According to rVV10, Re4S5Se3 (Cm) has a ΔH_f of -0.3 eV per atom.
At the DFT-r2SCAN level, monoclinic RbK2TlBr4 (No. 10) (+1.2% biaxial strain parallel to (001)) shows a volume of 38 Å3/atom.
According to rev-vdW-DF2, tetragonal SrGaN (No. 129) (uniaxial strain ∥ [100]: -3%) has an electronic density of states near the Fermi level (within about 0.2 eV) of 0.174 states/eV per atom, a ΔE vs. the undeformed cell of 5.045 meV per atom and a uniaxial normal stress (compression negative) of -2.904 GPa.
At the MACE-MPA-0 (machine-learned potential) level, monoclinic Sc2InAlN4 (No. 6) shows a softest optical mode frequency at q = 0 (negative if unstable) of 107.8 cm⁻¹.
At the r²SCAN+rVV10 level, monoclinic Sn2Ge2STe2Se (No. 6) shows a theoretical bandgap of 0.6 eV.
According to WC, tetragonal RbKCa2As2 (No. 99) has a CBM effective mass of 0.23 m₀.
According to DFT-HSE06, tetragonal Al4RhNi (No. 97) has a theoretical bandgap of 0.0 eV.
At the DFT (LDA) level, Mg5Se4Te (R3m) shows a volume of 27 Å3/atom.